Computed values

| crystal | symmetry | functional | result |
|---|---|---|---|
| lead nickel tungstate | Fm-3m, cubic | r²SCAN+U | electron density of states mass 5.9 m_e; effective density of conduction states at 300 K 3.6e+20 per cm³; distance to the next conduction band of its spin 0.00 eV; hole mass 1.0 m_e; hole density of states mass 2.8 m_e; effective density of valence states at 300 K 1.1e+20 per cm³ |
| Cu2YNdO4 | P-3m1, trigonal | r²SCAN | electron density of states mass 1.8 m_e; effective density of conduction states at 300 K 6e+19 per cm³; distance to the next conduction band 0.56 eV; hole mass 3.9 m_e; hole density of states mass 15 m_e; effective density of valence states at 300 K 1.4e+21 per cm³ |
| MnGe2O6 | P42/mnm | r²SCAN+U | electron density of states mass 3.0 m_e; effective density of conduction states at 300 K 1.3e+20 per cm³; distance to the next conduction band of its spin 0.00 eV; distance to the conduction bottom of the other spin 0.64 eV; hole mass 1.5 m_e; hole density of states mass 0.95 m_e |
| VLiCs2S4 | Fddd, orthorhombic | r²SCAN+rVV10 | electron density of states mass 2.2 m_e; effective density of conduction states at 300 K 8.3e+19 per cm³; distance to the next conduction band 0.00 eV; hole mass 2.5 m_e; hole density of states mass 4.8 m_e; effective density of valence states at 300 K 2.7e+20 per cm³ |
| CrSr2O4 | Pnma, orthorhombic | r²SCAN+U | electron density of states mass 0.72 m_e; effective density of conduction states at 300 K 1.5e+19 per cm³; distance to the next conduction band of its spin 0.25 eV; distance to the conduction bottom of the other spin 0.61 eV; hole mass 4.6 m_e; hole density of states mass 3.9 m_e |
| Ag2CaBaP2 | P-3m1, trigonal | r²SCAN | electron density of states mass 1.5 m_e; effective density of conduction states at 300 K 4.5e+19 per cm³; distance to the next conduction band 0.60 eV; hole mass 0.20 m_e; hole density of states mass 0.39 m_e; effective density of valence states at 300 K 6.2e+18 per cm³ |
| TiNpCsS4 | P-1, triclinic | r²SCAN+rVV10 | electron density of states mass 6.3 m_e; effective density of conduction states at 300 K 3.9e+20 per cm³; distance to the next conduction band of its spin 0.08 eV; hole mass 13 m_e; hole density of states mass 14 m_e; effective density of valence states at 300 K 1.3e+21 per cm³ |
| Pb4IF7 | Cmcm, orthorhombic | r²SCAN | electron density of states mass 0.67 m_e; effective density of conduction states at 300 K 1.4e+19 per cm³; distance to the next conduction band 0.14 eV; hole mass 1.0 m_e; hole density of states mass 3.5 m_e; effective density of valence states at 300 K 1.6e+20 per cm³ |
| Zn3NaF7 | C2/c, monoclinic | r²SCAN | electron density of states mass 0.51 m_e; effective density of conduction states at 300 K 9.2e+18 per cm³; distance to the next conduction band 2.87 eV; hole mass 1.8 m_e; hole density of states mass 2.1 m_e; effective density of valence states at 300 K 7.6e+19 per cm³ |
| half-Heusler ScAuSn | F-43m | r²SCAN | electron density of states mass 1.5 m_e; effective density of conduction states at 300 K 4.8e+19 per cm³; distance to the next conduction band 1.14 eV; hole mass 0.50 m_e; hole density of states mass 1.9 m_e; effective density of valence states at 300 K 6.5e+19 per cm³ |
| CrYCsCl6 | C2, monoclinic | r²SCAN+U+rVV10 | electron density of states mass 8.0 m_e; effective density of conduction states at 300 K 5.7e+20 per cm³; distance to the next conduction band of its spin 1.57 eV; distance to the conduction bottom of the other spin 1.46 eV; hole density of states mass 14 m_e; effective density of valence states at 300 K 1.3e+21 per cm³ |
| vacancy-ordered double perovskite rubidium hexachlorotellurate | Fm-3m, cubic | r²SCAN+rVV10 | electron density of states mass 1.5 m_e; effective density of conduction states at 300 K 4.4e+19 per cm³; distance to the next conduction band 0.91 eV; hole mass 2.0 m_e; hole density of states mass 8.5 m_e; effective density of valence states at 300 K 6.3e+20 per cm³ |
| PbSb2O6-type strontium metaantimonate | - | r²SCAN | electron density of states mass 0.43 m_e; effective density of conduction states at 300 K 7e+18 per cm³; distance to the next conduction band 2.89 eV; hole mass 5.3 m_e; hole density of states mass 8.5 m_e; effective density of valence states at 300 K 6.2e+20 per cm³ |
| Sm2LaK3S6 | C2/m, monoclinic | r²SCAN+rVV10 | electron density of states mass 1.4 m_e; effective density of conduction states at 300 K 4.2e+19 per cm³; distance to the next conduction band 0.40 eV; hole mass 1.1 m_e; hole density of states mass 1.9 m_e; effective density of valence states at 300 K 6.6e+19 per cm³ |
| PdSm2BaO5 | P4/mbm, tetragonal | r²SCAN | electron density of states mass 8.9 m_e; effective density of conduction states at 300 K 6.6e+20 per cm³; distance to the next conduction band 0.00 eV; hole mass 3.7 m_e; hole density of states mass 9.1 m_e; effective density of valence states at 300 K 6.9e+20 per cm³ |
| Cs3Sn2Br7 | I4/mmm | r²SCAN+rVV10 | electron density of states mass 0.79 m_e; effective density of conduction states at 300 K 1.7e+19 per cm³; distance to the next conduction band 0.00 eV; hole mass 0.15 m_e; hole density of states mass 0.43 m_e; effective density of valence states at 300 K 7e+18 per cm³ |